r2SCAN meta-GGA gives N on O's site in amorphous Ga-Zn oxide (Ga:Zn = 1:2) (at an O site originally bonded to Ga at 1.86 Å, Ga at 1.87 Å, Zn at 2.00 Å) (remark: a learned potential made the glass; not checked against measurements, and a related check on crystals missed; a single hole may be bound too weakly; one site in one model) a (0/+) CTL below the CBM of 1.10 eV, a (-/0) CTL below the CBM of 0.87 eV, a (0/+) CTL above the VBM of 0.44 eV and a (-/0) CTL above the VBM of 0.67 eV.
CCSD(T)//ωB97X-D3(BJ) predicts that the gas-phase DEA pathway from Sn(SiH₃)₃ to the fragment anion SiH₃⁻ and its neutral counterpart Sn(SiH₃)₂ (remark: not checked against measurements) has a reaction threshold energy from thermochemistry at 0 K of 0.58 eV.
r2SCAN meta-GGA predicts that a F interstitial defect neighboring Sn at the Ga position (Fᵢ–Sn_Ga) in monoclinic InGaZnO₄ (space group No. 10) (0 charge state, Ga and Zn arranged in ordered rows) has a Q_In (Bader, single atom at r = 3.9 Å from the defect centre) of 1.94 e, a Q_Ga (Bader, single atom at r = 4.1 Å from the defect centre) of 1.92 e, an average Bader charge of 2 O atoms 4.4 Å from the defect center of -1.31 e and a Q_O (Bader, single atom at r = 5.5 Å from the defect centre) of -1.31 e.
ωB97X-D3(BJ) predicts that gaseous GaMe3(SMe2) (name: (dimethyl sulfide)trimethylgallium) has a Ga–C interatomic distance (central atom to ligand) of 1.987 Å, a Ga–S distance of 2.527 Å, a minimum bond angle θ(C–Ga–C) of 117 degrees, a θ_max(C–Ga–C) of 119 degrees, a min ∠C-Ga-S of 97 degrees and a max. bond angle C-Ga-S of 100 degrees.
r2SCAN+rVV10//rev-vdW-DF2 gives the reaction SiHI* → SiI* + H* on Ni/Si-terminated NiSi(111) (remark: the same calculation in rev-vdW-DF2 missed its lab check; the saddle has no imaginary mode on a rigid slab) an ETS − EIS, with the adsorbed reactant as initial state of 0.57 eV.
r2SCAN-D4//ωB97X-D3(BJ) gives the gas-phase dissociation SiMe(NH2)2 → SiMe(NH2) + NH2 (remark: not checked against measurements) a BDE at 0 K of 2.91 eV.
ωB97M-V//ωB97X-D3(BJ) predicts that gaseous InH2(NH3)⁻ (in loosely held pieces, anion of: amminedihydridoindium) has a GS spin multiplicity of 1.
optB88-vdW//rev-vdW-DF2 gives decomposition of surface-bound RuF₅ to RuF₄* and F* on Ru/Si-terminated CsCl-type RuSi (110) (remark: this method puts whole depositions too far uphill) a reaction energy relative to isolated adsorbed species, without coadsorbate interactions of -0.79 eV.